Calculated properties

Crystal	Symmetry	System	Functional	Remark	Energy of formation [eV per atom]
ordered Mg0.5Zn0.5Se	R3m	-	PBEsol	-	-0.9
TiTaS2Te2	C2/m	atomically thin sheet, 1-layer-thick film	PBE+D3(BJ)	-	-0.8
WCrSi4	C2/m	-	PBEsol	-	-0.4
Sn2GeC3N8	Pm	-	PBE+D3	doubtful: it includes the strain energy of another functional's geometry	0.7
YTeF	P4/nmm	-	PET-MAD-S 1.6 (machine-learned potential)	-	-2.9
ordered Ga0.25Al0.75As	Amm2	-	r²SCAN+D3(BJ)	doubtful: it includes the strain energy of another functional's geometry	-0.6
ZrSn3S8	C2/m	-	rev-vdW-DF2	-	-0.8
1T-platinum(IV) selenide	-	-	SevenNet-0 (machine-learned potential)	doubtful: it includes the strain energy of another functional's geometry	-0.4
Ca2Si2As3Br3	Cm	-	PBEsol	-	-0.7
Y3NbO7	Cmcm	-	PBE	-	-3.4
ordered Cs1.5K4.5InAs3	Pm	-	PBE	-	-0.4
GeSb2Se4	R-3m	-	PBE	-	0.0